Calculated properties

When the (001) face of Ta5W (space group C2/m) is calculated with r2SCAN+rVV10, the surface energy per unit area is 3.2 J/m².
We ran r2SCAN+U on CrF3 (chromium(III) fluoride) (space group R-3c) and found that its atomic volume is 12 Å³ per atom.
When Co3Al (space group Fm-3m) is calculated with r²SCAN, the ρ is 7.48 g cm⁻³, the decomposition energy (negative if stable) is 43 meV atom⁻¹, the E_coh is 4.67 eV per atom and the density of states at the Fermi level is 0.71 per eV per atom.
We ran r2SCAN+rVV10 on the (01-11) face of Sc2SBr2 (space group P3m1) (remark: perhaps lowered by a distortion) and found that its surface energy per unit area is 0.2 J/m².
When Rh2VSn (space group I4/mmm) is calculated with r²SCAN, the bulk modulus B is 192 GPa.
When NH3 (ammonia) (space group P212121) is calculated with HSE06, the calculated minimum direct band gap is 6.19 eV.
We ran Boltzmann equation in r2SCAN on Mg3CdS4 (space group Pmn21) (temperature: 300) and found that its directionally averaged lattice thermal conductivity κL at 300 K from the r2SCAN phonon BTE is 8.98 W/(m·K), its lattice thermal conductivity along the least conductive direction at 300 K (r2SCAN) is 7.90 W/(m·K), its ratio of maximum to minimum directional lattice thermal conductivity at 300 K from the Boltzmann transport equation with the r2SCAN functional is 1.23, its mean relative phonon linewidth at 300 K (BTE, r2SCAN) is 1.02 % and its r2SCAN BTE coherent share of κ_lat at 300 K is 2.16 %.
We ran r²SCAN on PdPt2Sb2 (space group R-3m) and found that its ρ is 12.33 g cm⁻³, its decomposition energy (negative if stable) is 2 meV atom⁻¹, its E_coh is 4.53 eV per atom and its density of states at the Fermi level is 0.35 per eV per atom.
When MnCo3Ga2 (space group Cmmm) is calculated with r²SCAN, the ratio of the two largest principal plasma energies (smaller/larger) is 0.84, the solar-weighted absorptance of a planar surface is 45 %, the visible light transmission (VLT) at 10 nm film thickness is 28 %, the plasmonic FOM (−Re ε/Im ε) at 633 nm is 0.00, the reflectance at 633 nm is 52 % and the reflectance contrast between polarisations at 633 nm is 10 points.
When the (010) face of CuS2Br6 (space group P-1) is calculated with r2SCAN+rVV10, the work function φ is 5.5 eV.
When In3AsS3 (space group Cm) is calculated with HSE06 with spin-orbit coupling where it matters, over all directions, the electron effective mass is 0.16 mₑ.
We ran r2SCAN with the coupling to phonons on Mo3Al2Si4 (space group C2) and found that its electronic heat capacity coefficient calculated with r2SCAN, after any correction for spin-orbit interaction is 17.21 mJ/(mol K²).
When Nb2CuSi2 (space group Immm) is calculated with isotropic Eliashberg theory in r2SCAN, the Tc (iso. Eliashberg, r2SCAN, incl. any SOC correction) is 0.2 K.
When In2SnTe (space group I-42d) is calculated with r2SCAN+rVV10, the lattice thermal conductivity along the most conductive direction at 300 K (BTE, r2SCAN) is 4.13 W/(m·K).
We ran r²SCAN on W2N3 (space group Cm) (remark: only rough, in a semimetal) and found that its ratio of the two largest principal plasma energies (smaller/larger) is 0.87.
When TaW (space group Cmmm) is calculated with r2SCAN+rVV10, the ρ is 18.20 g cm⁻³, the decomposition energy (negative if stable) is 45 meV atom⁻¹, the E_coh is 8.43 eV per atom and the density of states at the Fermi level is 0.75 per eV per atom.
We ran r²SCAN on Y4PtAl (space group F-43m) and found that its magnetic moment is 0.0 Bohr magnetons per atom.
We ran r2SCAN+rVV10 on Cu2CdSiS4 (space group I-42m) and found that its formation energy per atom is -0.6 eV per atom.
We ran r2SCAN+rVV10 on Ag3SbTe3 (space group R3c) and found that its magnetic moment is 0.0 Bohr magnetons per atom.
When Cs2SnBr6 (cesium hexabromostannate) (space group Fm-3m) is calculated with strained cells' stresses (r2SCAN), the P-wave modulus (AMSET input) is 20 GPa.
We ran PBEsol on the (11-22) face of SrAlSi (space group P-6m2) and found that its surface energy per unit area is 0.9 J/m².
When CdSb4Te7 (space group P-3m1) is calculated with r2SCAN+D4 with independent particles and HSE06's gap, at long wavelengths, the independent-particle birefringence Δn in the long-wavelength limit is 0.450 and the independent-particle refractive index in the long-wavelength limit is 5.54.
When Er4GeTe3 (space group Cmmm) is calculated with r²SCAN, the resistivity ρ at 300 K is 33 μΩ-cm.
When Sc5GeTe4 (space group I4/m) is calculated with r2SCAN+rVV10, with independent particles, the film k at 365 nm is 1.53 and the thin-film refractive index (n) at λ = 365 nm is 2.73.
We ran Ziman's formula (on r2SCAN's electron-phonon coupling, with PBEsol's spin-orbit correction) on YHf4N5 (space group I4/m) and found that its phonon-limited TCR at 300 K (r2SCAN, including any SOC correction) is 0.414 % per K.
We ran r2SCAN+U on zircon-type holmium chromate and found that its ρ is 6.00 g cm⁻³ and its decomposition energy (negative if stable) is -6 meV atom⁻¹.
When Sr3Be2O5 (space group P21/c) is calculated with r²SCAN, the calculated band gap is 4.5 eV.
When MgSn(BO3)2 (space group R-3) is calculated with HSE06, the calculated band gap is 5.9 eV.
We ran r²SCAN on Ti5Ni3 (space group Cmcm) and found that its ρ is 5.94 g cm⁻³, its decomposition energy (negative if stable) is 55 meV atom⁻¹, its E_coh is 4.93 eV per atom and its density of states at the Fermi level is 0.78 per eV per atom.
We ran the Boltzmann equation for a metal (on r2SCAN's electron-phonon coupling, with PBEsol's spin-orbit correction) on L11 PtCu and found that its conduction-electron mean free path at 300 K calculated with r2SCAN plus any correction for spin-orbit interaction is 23.3 nm, its intrinsic (phonon-limited) resistivity ρ at 300 K is 4.33 μΩ-cm, its line resistivity at 8 nm linewidth and 300 K (square cross-section, r2SCAN with any spin-orbit coupling correction) is 8.5 μΩ-cm, its τ_Drude (300 K, r2SCAN, SOC-corrected where applicable) is 27.0 fs, its resistivity along the most resistive direction divided by that along the least resistive (r²SCAN, any spin-orbit correction included) is 1.88 and its phonon-limited resistivity at 300 K along the most conductive direction (r2SCAN, with any spin-orbit correction) is 3.65 μΩ-cm.
We ran r²SCAN on Zn2OS (space group I-42d) and found that its κ_lat along the a axis at 300 K from the phonon Boltzmann equation in r2SCAN is 20.56 W/(m·K), its b-axis κl at T = 300 K obtained by solving the BTE with the r²SCAN functional is 20.56 W/(m·K), its r2SCAN BTE lattice thermal conductivity along c at 300 K is 22.06 W/(m·K), its phonon mean free path at 50% cumulative lattice thermal conductivity at 300 K (BTE, r2SCAN) is 178.3 nm, its isotopically pure average lattice thermal conductivity at 300 K (r2SCAN, BTE) is 22.31 W/(m·K) and its proportion of heat-carrying phonon scattering due to four-phonon interactions in an r2SCAN BTE calculation at 300 K is 11.6 %.
When the (001) face of BaAu2GeSe4 (space group I222) is calculated with r2SCAN+rVV10, the ionization potential (IP) is 5.6 eV.